Calculated properties

BLYP gives the (001) surface of CoNi4 (space group I4/m) (3.5 Å film) a vacuum work function of 4.66 eV.
r2SCAN+SOC gives a (10-10)-oriented surface of hexagonal Y₃RuAl₃Sn₂ intermetallic (space group P-62m, no. 189) (12.4 Å thick layer) a vacuum work function of 3.30 eV.
r2SCAN+SOC gives a (110)-oriented surface of monoclinic LaZnAl intermetallic (space group C2/m, no. 12) (15.8 Å thick layer) a vacuum work function of 3.12 eV.
DFT-PBEsol predicts that a (100)-oriented surface of tetragonal PtNi₄Cu₄ intermetallic (space group I4/mmm, no. 139) (15.2 Å thick layer) has a vacuum work function of 4.59 eV.
r2SCAN+SOC predicts that a (100)-oriented surface of tetragonal Y₂Sb (yttrium antimonide) (space group P4/nmm, no. 129) (11.0 Å thick layer) has a vacuum work function of 3.34 eV.
r2SCAN+SOC gives a (100)-oriented surface of orthorhombic Ta₅W intermetallic (space group Cmmm, no. 65) (13.8 Å thick layer) a vacuum work function of 4.84 eV.
rev-vdW-DF2 predicts that the (100) surface of HfPtPd2 (space group I4/mmm) (9.9 Å film) has a vacuum work function of 4.57 eV.
DFT-HSE06 gives a (001)-cut slab of Pd₄Au₅ intermetallic (approximately 12 Å thick, {100} in cubic notation, with silver replacing the outermost gold) a vacuum work function of 4.79 eV.
DFT-PBEsol predicts that a (10-10)-oriented surface of hexagonal Mg₃Y₃PtSi₂ (magnesium yttrium platinum silicide) (space group P-62m, no. 189) (6.2 Å thick layer) has a vacuum work function of 3.07 eV.
DFT-HSE06 gives a (001)-oriented surface of orthorhombic LaRhGe₂ (lanthanum rhodium germanide) (space group Cmcm, no. 63) (6.5 Å thick layer) a vacuum work function of 3.96 eV.
DFT-PBEsol gives a (10-10)-oriented surface of trigonal Co₂AlSi₂ (cobalt aluminum silicide) (space group P-3m1, no. 164) (6.7 Å thick layer) a vacuum work function of 4.81 eV.
DFT-r2SCAN predicts that the (101) surface of Ta5Rh4Pt (space group P4/mmm) (11.2 Å film) has a vacuum work function of 4.12 eV.
DFT-PBEsol predicts that a (11-20)-oriented surface of rhombohedral Co₂Pd₂Ni₃ intermetallic (space group R3m, no. 160) (6.4 Å thick layer) has a vacuum work function of 4.65 eV.
HISS predicts that a (11-20)-oriented surface of hexagonal ZrAuGa intermetallic (space group P-6m2, no. 187) (6.5 Å thick layer) has a vacuum work function of 4.60 eV.
rev-vdW-DF2 predicts that a (11-20)-cut slab of PdSe (palladium selenide) (~11 Å thick) has a vacuum work function of 5.37 eV.
DFT-HSE06 gives a (100)-oriented surface of tetragonal Ti₅PtZn₂ intermetallic (space group I4/mmm, no. 139) (9.5 Å thick layer) a vacuum work function of 4.12 eV.
DFT-PBEsol predicts that a (110)-oriented surface of tetragonal V₄Pt₅Au intermetallic (space group P4/mmm, no. 123) (7.6 Å thick layer) has a vacuum work function of 4.99 eV.
DFT-PBEsol predicts that a (110)-oriented surface of tetragonal Zr₅Fe₄Co intermetallic (space group P4/mmm, no. 123) (4.4 Å thick layer) has a vacuum work function of 3.76 eV.
DFT-PBEsol gives a (110)-cut slab of PdNi₄ intermetallic (film thickness ~9 Å, {100}-oriented with respect to the parent cubic axes) a vacuum work function of 5.06 eV.
AM05 predicts that a (11-20)-oriented surface of hexagonal InBi intermetallic (space group P-6m2, no. 187) (15.4 Å thick layer) has a vacuum work function of 3.58 eV.
DFT (LDA) gives the (010) surface of V5Ru6Zn (space group Cmmm) (18.9 Å film) a vacuum work function of 4.80 eV.
HSE12s predicts that a (110)-cut slab of La₂AlSi (lanthanum aluminum silicide) (film thickness ~10 Å, plane indexed on the ordered lattice, Y replacing the outermost La atoms) has a vacuum work function of 3.10 eV.
DFT-HSE06 gives the (100) surface of CaAg2GaS4 (space group I-42m) (16.9 Å film) a vacuum work function of 6.69 eV.
HISS predicts that a (110)-oriented surface of tetragonal MgPd₅Ag₄ intermetallic (space group P4/mmm, no. 123) (6.7 Å thick layer) (remark: doubtful: the cells may differ in a second way, such as a distortion that only some of them made, so their differences needn't come from the stated change) has a vacuum work function of 4.64 eV.